a dielectric-dependent hybrid + spin-orbit coupling gives the SrHfO3/PbHfO3 interface, coherently strained to (001)-oriented LaInO3 a ΔEv (SrHfO3 relative to PbHfO3) of -1.191 eV, a calculated Eg(SrHfO3) of 6.386 eV and a calculated Eg(PbHfO3) of 3.333 eV.